{"formula": "TiCu", "sg": "No. 187", "xc": "EAM (force field)", "remark": "doubtful: it relaxed to a cell whose proportions differ from the given one's by over 8%", "elastic stiffness c44 [GPa]": 37.02}